First-principles data

ordered Ta₀.₅Nb₀.₅Pt (C2/m), (001)-plane biaxial strain: +0.8%
functional: PET-MAD-S 1.6 (machine-learned potential)
lowest ω_opt(Γ) (< 0 if imaginary): 74.19 cm⁻¹

AgSnGaF₆ (P312), at a pressure of 15 GPa
functional: r²SCAN
lowest ω_opt(Γ) (< 0 if imaginary): -143.1 cm⁻¹
mean electronic dielectric constant ε∞: 3.372
polarization-averaged long-wavelength refractive index: 1.836

In2Al2AsSb3 (P3m1)
functional: r²SCAN
lowest ω_opt(Γ) (< 0 if imaginary): 33.02 cm⁻¹

TiReSSe₃ (P3m1)
functional: rVV10
lowest ω_opt(Γ) (< 0 if imaginary): 29.76 cm⁻¹

1T-PdS₂ (P-3m1)
functional: rVV10
lowest ω_opt(Γ) (< 0 if imaginary): 224.9 cm⁻¹

Sr₄SnPbO₈ (C2/m), in the unit cell of Sr₄TiSnO₈
functional: GGA-PBEsol
lowest ω_opt(Γ) (< 0 if imaginary): -78.13 cm⁻¹
mean electronic dielectric constant ε∞: 4.229
polarization-averaged long-wavelength refractive index: 2.056

L12 TaCo3 (Pm-3m), +1.5% biaxial strain in the (001) plane
functional: r²SCAN
lowest ω_opt(Γ) (< 0 if imaginary): 168.0 cm⁻¹

HfTi2S6 (P-31m), -1% biaxial strain in the (0001) plane
functional: vdW-DF-cx
lowest ω_opt(Γ) (< 0 if imaginary): 75.67 cm⁻¹

L21 TiCu₂Al, (001)-plane biaxial strain: +1.6%
functional: PET-OMat-S (machine-learned potential)
lowest ω_opt(Γ) (< 0 if imaginary): 137.3 cm⁻¹

LiCuGa2Se4 (I-4), +1.5% uniaxial strain along [110], other dimensions held
functional: GGA-PBEsol
lowest ω_opt(Γ) (< 0 if imaginary): 63.73 cm⁻¹

Na₂SnGeCl₆ (R3)
functional: PET-MAD-S 1.6 (machine-learned potential)
lowest ω_opt(Γ) (< 0 if imaginary): 44.86 cm⁻¹

TaWMo₄ (Cmmm)
functional: HSE
lowest ω_opt(Γ) (< 0 if imaginary): 147.2 cm⁻¹

In₄Sb₃Bi (P-43m), (001)-plane biaxial strain: +4.5%
functional: r²SCAN
lowest ω_opt(Γ) (< 0 if imaginary): 33.97 cm⁻¹

C₂H₃AgClN (P2₁/m), at a pressure of 1.5 GPa
functional: PET-OMat-S+D3(BJ) (machine-learned potential)
lowest ω_opt(Γ) (< 0 if imaginary): 42.48 cm⁻¹

B₃PAsSb (Cm), [100] axis strained uniaxially by +1.6%
functional: r²SCAN
lowest ω_opt(Γ) (< 0 if imaginary): 155.7 cm⁻¹
κl,avg (300 K): 139.5 W m⁻¹ K⁻¹
mean phonon thermal conductivity κph at 300 K, excluding phonon-isotope scattering: 161.3 W m⁻¹ K⁻¹

TiV₂Ga₃ (Cmmm), [010] axis strained uniaxially by +1.2%
functional: r²SCAN
lowest ω_opt(Γ) (< 0 if imaginary): 173.6 cm⁻¹

ScNbO₄ (F-43m), in the unit cell of AlNbO₄
functional: SevenNet-0+D3(BJ) (machine-learned potential)
lowest ω_opt(Γ) (< 0 if imaginary): -265.3 cm⁻¹

In₂Al₅As₇ (I-4m2)
functional: PET-OMat-S+D3(BJ) (machine-learned potential)
lowest ω_opt(Γ) (< 0 if imaginary): 41.51 cm⁻¹
κl,avg (300 K): 16.75 W m⁻¹ K⁻¹
κL (⊥ c, 300 K): 21.01 W m⁻¹ K⁻¹
mean phonon thermal conductivity κph at 300 K, excluding phonon-isotope scattering: 16.76 W m⁻¹ K⁻¹

B₂NP (P-4m2), (110)-plane biaxial strain: -1.5%
functional: GGA-PBEsol
lowest ω_opt(Γ) (< 0 if imaginary): 254.7 cm⁻¹

Cd₂Be₂S₃Se (R3m), under uniaxial strain of -1.5% in the [1-100] direction, other dimensions fixed
functional: r²SCAN
lowest ω_opt(Γ) (< 0 if imaginary): 30.27 cm⁻¹
mean electronic dielectric constant ε∞: 5.482
polarization-averaged long-wavelength refractive index: 2.341

Pd₅Ag (P4/mmm)
functional: EAM (force field)
lowest ω_opt(Γ) (< 0 if imaginary): 61.00 cm⁻¹

WFe2Ni (I4/mmm)
functional: GGA-PBEsol
lowest ω_opt(Γ) (< 0 if imaginary): 163.8 cm⁻¹

In₂PBi (I-42d), in the unit cell of In₂AsBi
functional: r²SCAN
lowest ω_opt(Γ) (< 0 if imaginary): 40.03 cm⁻¹

Ga₄AlAs₃Sb₂ (R3m), (10-10)-plane biaxial strain: +2.4%
functional: GAM
remark: doubtful: differences from other cells or methods may come from unequal k-meshes, smearings or other settings
lowest ω_opt(Γ) (< 0 if imaginary): 32.91 cm⁻¹

chalcopyrite CdGeP₂, (110)-plane biaxial strain: -2%
functional: MACE-MPA-0 (machine-learned potential)
lowest ω_opt(Γ) (< 0 if imaginary): 54.41 cm⁻¹

fluorite-type LuH2 (Fm-3m), +3% shear strain between [001] and [110]
functional: r²SCAN
lowest ω_opt(Γ) (< 0 if imaginary): 943.8 cm⁻¹
λep: 0.328
electron mean free path at 300 K: 10.16 nm

Mg4RhCu (I422), +2.25% shear strain between [110] and [001]
functional: PET-OMat-S (machine-learned potential)
lowest ω_opt(Γ) (< 0 if imaginary): 108.8 cm⁻¹

β-cristobalite SiO₂ (I-42d)
functional: non-SCC DFTB (tight binding)
lowest ω_opt(Γ) (< 0 if imaginary): 134.9 cm⁻¹

MgHfPtZn (F-43m), +0.75% biaxial strain in the (001) plane
functional: MACE-MPA-0 (machine-learned potential)
lowest ω_opt(Γ) (< 0 if imaginary): 86.28 cm⁻¹

Sb₂S₅ (C2/c)
functional: GGA-PBEsol
lowest ω_opt(Γ) (< 0 if imaginary): 35.19 cm⁻¹

BaHgAsH (P4/nmm)
functional: GGA-PBEsol
lowest ω_opt(Γ) (< 0 if imaginary): 41.45 cm⁻¹

Cs₂Ge₂O₃ (R-3m)
functional: r²SCAN
lowest ω_opt(Γ) (< 0 if imaginary): -46.64 cm⁻¹
mean electronic dielectric constant ε∞: 4.140
polarization-averaged long-wavelength refractive index: 2.035